Calculated properties

W0.75Au0.25 (space group Im-3m), random alloy; r2SCAN; average NN distance d(W–W): 2.73 angstrom; mean W–Au NN distance: 2.81 angstrom; average NN distance d(Au–Au): 2.81 angstrom
cristobalite-like BPO4, interstitial O (O_{i}); HSE06; donor level (1+/0) above Ev: 1.53 eV; donor level (1+/0) below Ec: 7.98 eV; acceptor level (0/1−) above Ev: 4.97 eV; acceptor level (0/1−) below Ec: 4.55 eV; double acceptor level (1−/2−) above Ev: 6.11 eV; double acceptor level (1−/2−) below Ec: 3.40 eV